Calculated properties

Compound & Space group & Case & Theory & Remark & Result \\
\hline
tetragonal strontium beryllium nitride SrBe$_{2}$N$_{2}$ & #140 & (100)-oriented surface, film 11.2 angstroms in thickness & hybrid DFT (HSE06) & - & valence band maximum below the vacuum level 5.3 eV \\
monoclinic V$_{3}$TeSe$_{5}$ & #8 & - & DFT (LDA) & doubtful: it includes the strain energy of another functional's geometry & E$_{f}$ -0.7 eV/atom \\
La4CoPd & P2/m & - & DFT-PBEsol & - & mean density of states in a window of roughly ±0.4 eV centred on E$_{F}$ 1.098 states/eV per atom; excess enthalpy over a mechanical mixture of R$\bar{3}$m La$_{2}$Pd and R$\bar{3}$m La$_{2}$Co -11.04 meV/atom \\
orthorhombic hafnium titanium chromium silicide HfTiCrSi$_{2}$ & #65 & - & hybrid DFT (HSE06) & - & mean density of states in a window of roughly ±0.4 eV centred on E$_{F}$ 0.301 states/eV per atom \\
monoclinic barium strontium indium oxide BaSrIn$_{4}$O$_{8}$ & #6 & - & DFT (r2SCAN) & - & calculated bandgap energy 2.6 eV \\
Sr3TiAl2O9 & P-3m1 & neutral Sr vacancy (site 1 of 2), 45-atom cell, from the pure elements & MACE-MPA-0 (machine-learned potential) & - & E$_{f}$ 8.4 eV \\
CaMo2O6 & C2/m & - & hybrid DFT (HSE06) & - & maximum local spin moment 0.847 μ_B \\
Ti2ZnGa & P4/mmm & Pb substituting for Ga, 1 in 8 & r2SCAN+SOC & - & mean density of states in a window of roughly ±0.4 eV centred on E$_{F}$ 0.801 states/eV per atom \\
tetragonal radium strontium fluoride RaSr$_{2}$F$_{6}$ & #139 & - & PET-MAD-S 1.6+D3(BJ) (machine-learned potential) & - & bulk modulus B$_{0}$ 59 GPa \\
Mg2Zn3S5 & Imm2 & - & HISS & - & calculated bandgap energy 4.2 eV \\
Rh2CoAl3 & P4/mmm & - & PBEsol+SOC & - & mean density of states in a window of roughly ±0.4 eV centred on E$_{F}$ 0.327 states/eV per atom; maximum local spin moment 0.301 μ_B; maximum absolute local orbital moment 0.017 μ_B \\
monoclinic Hf$_{8}$C$_{3}$N$_{2}$ & #12 & - & DFT (r2SCAN) & - & lattice constant a 11.22 angstrom; cell length b 6.471 angstrom; c-axis length 5.646 angstrom \\
trigonal Pb$_{2}$SnSe$_{2}$Te & #156 & Cu$_\text{Sn}$ center, 1 of 4 replaced & DFT-PBEsol & doubtful & substitution energy 1.3 eV \\
orthorhombic lead tin sulfide Pb$_{2}$SnS$_{3}$ & #59 & (001)-oriented surface, film 11.8 angstroms in thickness & DFT-PBEsol & - & CBM depth below vacuum 3.3 eV \\
monoclinic Ge$_{7}$Si$_{2}$C$_{3}$ & #8 & neutral Vac$_\text{C}$ center (site 2 of 3), 36 atoms per supercell & DFT (r2SCAN) & - & mean outward NN displacement Δr around the defect -0.010 angstrom; max. displacement of host atoms 0.162 angstrom \\
trigonal Rh$_{2}$NiZn$_{3}$ intermetallic & #164 & Al$_\text{Zn}$ center (next to 1 Ni, 7 Rh and 6 Zn), 1 of 18 replaced & DFT (r2SCAN) & - & lattice constant a 4.162 angstrom; c-axis length 10.21 angstrom; average bond length at the dopant site (14 nearest neighbors) 2.730 angstrom; volume change per atom -0.076 % \\
monoclinic Pb$_{4}$SnS$_{3}$Se$_{2}$ & #8 & (010)-oriented surface, film 4.2 angstroms in thickness & DFT-PBEsol & - & calculated E$_{g}$^dir 1.634 eV \\
orthorhombic MgY$_{6}$Ru$_{5}$ intermetallic & #71 & (001)-oriented surface, film 21.6 angstroms in thickness & DFT (r2SCAN) & - & surface energy 1.7 J/m² \\
monoclinic barium orthotitanate & - & Sc$_\text{Ba}$ center (6-fold site), 1 of 8 replaced & DFT-PBEsol & - & net magnetic moment of the simulation cell (spin only) 1 μ_B; maximum local spin moment 0.221 μ_B \\
tetragonal barium gold indium silicide BaAuIn$_{2}$Si & #107 & (100)-oriented surface, film 4.6 angstroms in thickness & DFT (r2SCAN) & - & mean density of states in a window of roughly ±0.2 eV centred on E$_{F}$ 0.531 states/eV per atom \\
monoclinic barium copper bismuth sulfide Ba$_{2}$Cu$_{2}$BiS$_{5}$ & #12 & (010)-oriented surface, film 6.0 angstroms in thickness & optB88-vdW & - & calculated bandgap energy 0.0 eV \\
tetragonal hafnium manganese arsenide HfMn$_{4}$As$_{2}$ & #136 & (100)-oriented surface, film 3.5 angstroms in thickness & DFT-PBEsol & doubtful & work function Φ 4.5 eV \\
monoclinic RuPd$_{3}$Si$_{2}$Ge$_{2}$ & #6 & - & DFT (r2SCAN) & - & cell volume per atom 15 A^3/atom \\
orthorhombic La$_{3}$Cu intermetallic & #62 & (100)-oriented surface, film 7.0 angstroms in thickness & DFT (r2SCAN) & - & mean density of states in a window of roughly ±0.2 eV centred on E$_{F}$ 1.307 states/eV per atom \\